Computed values

r2SCAN run on Ba2PdH6 [Cmce, No. 64] finished: mean electron effective mass = 0.52 electron masses
r2SCAN+rVV10 run on KTcCl5 [P-1] finished: mean electron effective mass = 1.30 electron masses
r2SCAN run on Na3Mg2SbSe6 [C2/m, No. 12] finished: mean electron effective mass = 0.83 electron masses
r2SCAN+U run on Lu2MnTiO6 [P21/c, No. 14] finished: mean electron effective mass = 4.00 electron masses